Simulation summary

Calculations on interstitial Zn in Mo5B3 in I4/mcm with DFT (r2SCAN) (remark: with one B atom pushed out of its site, with the framework broken) yield a binding energy E_b of one inserted Zn atom of -3.17 eV.

Calculations on Znᵢ in Fe₃Al₂Si₃ in P-1, No. 2 with DFT (r2SCAN) yield a binding energy E_b of one inserted Zn atom of -2.71 eV, a voltage on addition of one Zn atom of -1.36 V, a ΔV_rel(Zn_i) of 15.5 Å³ and a net cell magnetic moment change ΔM for one added Zn atom of 0.00 μB.